{"compound": "PdCs2Se2", "space_group": "Immm", "method": "mBEEF", "formation energy from the elements [eV per atom]": -1.02}
{"compound": "BeZn3Te4", "space_group": "P-4m2", "method": "PBEsol", "formation energy from the elements [eV per atom]": -0.37}
{"compound": "GeSbSe3", "space_group": "R-3", "method": "r2SCAN+D3(BJ)", "formation energy from the elements [eV per atom]": -0.28}
{"compound": "cubic germanium telluride", "space_group": "Fm-3m", "experiment": "GeTe (R3m): formation enthalpy -7.8 kcal/mol (298 K)", "method": "MACE-MPA-0 (machine-learned potential)", "formation energy from the elements [eV per atom]": -0.10}